* Si2CN4 (space group Aea2), Ir on Si's site: r2SCAN meta-GGA Bader charge on Ir for defect charge state q = -4 0.56 e
* CdTe, Ir atom occupying a Cd lattice site: r²SCAN+rVV10 Bader charge on Ir for defect charge state q = +2 -0.22 e, Bader charge on Ir for defect charge state q = 0 -0.14 e, Bader charge on Ir for defect charge state q = -1 -0.31 e